{"formula": "bixbyite In₂O₃", "case": "pair made of C at the O position and Al at the In position", "xc": "DFT-HSE06", "remark": "shallow levels aren't counted", "lowest stable net charge [e]": 2}
{"formula": "Co3CuN", "sg": "Pm-3m", "case": "(111) surface, ending in N over Co3Cu and, on the other side, ending in Co3Cu over N", "xc": "DFT-r2SCAN", "mean E_surf [J m⁻²]": 2.02, "mean tensile surface stress τ (in-plane average) [N/m]": 1.9}
{"formula": "ZnAl2GeN4", "sg": "I-42m", "case": "(101) surface, ending in half a plane of Zn over N, from the bulk band edges", "xc": "DFT-HSE06", "conduction band minimum below the vacuum level [eV]": 2.3}
{"formula": "K₂CuNbS₄(001)", "sg": "Fddd", "case": "K-terminated, with 2 S beneath", "xc": "r2SCAN+rVV10", "half the trace of the surface stress tensor (tensile positive) [N/m]": 0.1}
{"formula": "AgVO₃·H₂O", "sg": "Pnma", "case": "H self-interstitial", "xc": "r2SCAN+rVV10 with HSE06 band edges", "E_ZPL (hole capture, initial charge 0) [eV]": 2.11, "reorganisation energy λ for hole capture by a centre of charge 0 [eV]": 0.75, "mean phonon energy E_ph for capture of a hole by the 0 charge state [meV]": 90, "classical NMP hole-capture barrier (initial charge state 0) [eV]": 0.61, "PL band maximum ħω_max for radiative capture of a VBM hole in charge state 0 [eV]": 1.35, "spectral width of the emission at T = 300 K (h⁺ capture, initial q = 0) [eV]": 0.63}
{"formula": "Cu2CdGeSe2S2", "sg": "C2", "xc": "r2SCAN with HSE06 band edges", "p-type doping limit above the VBM [eV]": 0.07, "E_C − E_F at the n-type dopability limit [eV]": 0.40}
{"formula": "BaBiSbO₆", "sg": "P-31c", "case": "Sn at the Bi position", "xc": "r2SCAN with HSE06 band edges", "remark": "further charges may be stable", "number of singly occupied orbitals in the 0 charge state": 1, "number of singly occupied orbitals in the -1 charge state": 0.00}
{"formula": "KInTe₂(110)", "sg": "I4/mcm", "case": "terminated by half a plane of K, with Te beneath", "xc": "r2SCAN+rVV10", "surface energy σ [J m⁻²]": 0.3}
{"formula": "Nd4PdO7", "sg": "P-1", "case": "(3-10) surface, ending in O over Nd3O5 (out of Nd6Pd2O10), Nd and O, from the bulk band edges", "xc": "DFT-r2SCAN", "remark": "4f levels left out", "conduction band minimum below the vacuum level [eV]": 3.1}
{"formula": "Cu₂B₂SeS₃", "sg": "C2", "case": "N at the Se position", "xc": "DFT-HSE06", "charge-state transition level (0/-1) referenced to the VBM [eV]": 0.09, "charge-state transition level (0/-1) under the CBM [eV]": 2.48}
{"formula": "Y₄Si₂O₇S₃", "sg": "I4₁/amd", "case": "Mg at the Y position, Wyck. 16h, x/a = 0, y/b = 0.01, z/c = 0.34", "xc": "r2SCAN with HSE06 band edges", "remark": "further charges may be stable", "charge-state transition level (0/-1) referenced to the VBM [eV]": 0.93, "charge-state transition level (0/-1) under the CBM [eV]": 2.60}
{"formula": "Ga7AlP8", "sg": "F-43m", "case": "(100) surface, ending in half a plane of Ga over 4 P, from the bulk band edges", "xc": "DFT-r2SCAN", "conduction band minimum below the vacuum level [eV]": 3.3}
{"formula": "Ca4Ta2O9", "sg": "P21/c", "case": "(10-2) surface, ending in 2 O over O, from the bulk band edges", "xc": "DFT-r2SCAN", "conduction band minimum below the vacuum level [eV]": 2.1}
{"formula": "KSb", "sg": "P2₁/c", "case": "Sn at the Sb position, 4e site (0.32, 0.17, 0.62)", "xc": "r2SCAN+rVV10 with HSE06 band edges", "charge-state transition level (+1/0) referenced to the VBM [eV]": 0.01, "charge-state transition level (+1/0) under the CBM [eV]": 1.22, "charge-state transition level (0/-1) referenced to the VBM [eV]": 0.74, "charge-state transition level (0/-1) under the CBM [eV]": 0.49}
{"formula": "Fe₀.₇₃₃Co₀.₂₆₇Ti₂S₄", "sg": "C2/m", "case": "random mixed crystal", "xc": "DFT-r2SCAN", "remark": "One of its two starts of the spins gave no result, and may have been far lower, so its energies are only upper limits", "site-averaged size of the atomic-sphere spin moment on iron [μ_B]": 3.04, "site-averaged size of the atomic-sphere spin moment on cobalt [μ_B]": 1.88, "site-averaged size of the atomic-sphere spin moment on titanium [μ_B]": 0.40}
{"formula": "Cu₂ZnSi₀.₂₅Sn₀.₇₅S₄", "sg": "Pmn2₁", "case": "random mixed crystal", "xc": "DFT-r2SCAN", "mean Si–S NN distance [angstrom]": 2.17, "mean Sn–S NN distance [angstrom]": 2.43}